First-principles data

Be1 Cd1 Se2 (P-4m2, #115), +1% (001) biaxial strain / WC / strain-induced change in total energy 1.002 meV atom⁻¹ / avg. in-plane stress (+ = tension) 0.738 GPa
GeSiCSn (R3m) / TM / formation enthalpy 0.31 eV per atom
Ge1 Sn1 Sr2 Zn2 (P-6m2, #187) / GGA-PBEsol / lowest q = 0 optical phonon frequency ν_opt (minus sign if imaginary) 51.93 cm^-1
Al1 Ga1 O2 (Cc, #9) / B3LYP (remark: doubtful: it includes the strain energy of another functional's geometry) / ΔE_mix vs. Imm2 GaO and Imm2 AlO -62.19 meV atom⁻¹
As1 Mg2 P7 (P1, #1), +2% (001) biaxial strain / DFT-LDA / theoretical energy gap 0.25 eV
sphalerite (ZnS), +2% (110) biaxial strain / LDA+U / strain-induced change in total energy 6.816 meV atom⁻¹ / avg. in-plane stress (+ = tension) 3.227 GPa
CdZn4SeTe4 (R3m), +1.2% biaxial strain in the (10-10) plane / HSE / out-of-plane strain normal to (10-10) -0.944 %
Cs1 H2 K1 Pd1 (I4mm, #107) / GGA-PBEsol / elastic-constant Debye temperature TD 134.9 K
O2 Pd1 Rh1 (R-3m, #166), uniaxial strain ∥ [11-20]: -2% / HSE / DOS near EF (about ±0.2 eV) 0.089 states/eV per atom / strain-induced change in total energy 3.082 meV atom⁻¹ / uniaxial tensile stress (negative in compression) -4.151 GPa
Pd1 Pt1 Te2 (Pmmm, #47) / MS-PBEl / formation enthalpy -0.31 eV per atom
Cl3 Mo1 (R-3c, #167) / r²SCANh / net spin moment 0.00 μB/atom
Li1 Ni1 Sc1 Si1 (F-43m, #216) / HSE / theoretical energy gap 0.97 eV
Si1 Ta1 Zr1 (Fmmm, #69) / optB86b-vdW / DOS near EF (about ±0.2 eV) 0.552 states/eV per atom / E − E(P4/nmm) 41.02 meV atom⁻¹
Ge1 Rh2 Zn1 (Fm-3m, #225) / r²SCAN / dimensionless electron–phonon coupling λel-ph 0.303 / electronic mean free path at room temperature 11.30 nm
Cl4 Na1 O1 Ta1 (C2, #5) / DFT-LDA / average volume per atom 20.9 Å³/atom
Cl4 Li1 Mg1 Na1 (P2/m, #10) / r²SCAN / maximum zone-centre vibrational frequency of the computational cell 343.5 cm^-1 / ΔE_mix vs. Cmmm Li2MgCl4 and Cmmm Na2MgCl4 -0.862 meV atom⁻¹
In4 S3 Se1 (Cm, #8) / rVV10 (remark: doubtful: the gap is so narrow that the bands may be inverted) / mh* (harmonic average over directions) 0.103 mₑ
Ag1 Ba1 Bi1 Sr1 (F-43m, #216) / BLYP (remark: without LO-TO splitting) / highest phonon wavenumber at q = 0 (without LO–TO splitting) 87 cm^-1
NbW2Mo (Fm-3m) / HSE (remark: doubtful: it includes the strain energy of another functional's geometry) / formation enthalpy -0.05 eV per atom
RbAsCl3F (P1) / SevenNet-l3i5 (machine-learned potential) (remark: doubtful: it relaxed to a cell whose proportions differ from the given one's by over 8%) / formation enthalpy -1.51 eV per atom
Mo3S3Se2Te (Cm), -1.5% biaxial strain in the (001) plane / rev-vdW-DF2 / theoretical energy gap 0.87 eV
ScTi5W2Zn4 (I4/mmm) / r²SCAN+D3(BJ) / net spin moment 0.10 μB/atom
RuAl2 (I4/mmm) / N12 / lowest q = 0 optical phonon frequency ν_opt (minus sign if imaginary) 238.4 cm^-1
Hg1 Se1 Te3 Zn3 (R3m, #160) / evGW0@r²SCAN / theoretical lowest direct bandgap 0.822 eV